DFT results

| crystal | theory | remark | activation barrier from the separately adsorbed reactants [eV] |
|---|---|---|---|
| reaction Al(C2H5)2* + TiCpCl3* → Al(C2H5)2Cl* + TiCpCl2* on Al-terminated Al3Ti(110) | rev-vdW-DF2 | this method missed its lab check; a lower minimum lies just before the saddle; the top lies below the separated reactants or products | -0.08 |